First-principles data

gas-phase oxidative addition Pt(acac)2 + CH3OH → PtH(CH3O)(acac)2, acac: acetylacetonate; ωB97X-D3(BJ); Hirshfeld charge on the Pt in the first reactant: 0.34 e; O-H distance (reacting bond in the second reactant): 0.96 Å; O-H Mayer bond order (reacting bond in the second reactant): 0.98; Hirshfeld charge on the O in the second reactant: -0.26 e
gas-phase oxidative addition of PH3 to PtCl2(CO) to form PtH(PH2)Cl2(CO); ωB97X-D3(BJ); Hirshfeld charge on the Pt in the first reactant: 0.41 e; P-H distance (reacting bond in the second reactant): 1.42 Å; P-H Mayer bond order (reacting bond in the second reactant): 0.98; Hirshfeld charge on the P in the second reactant: 0.02 e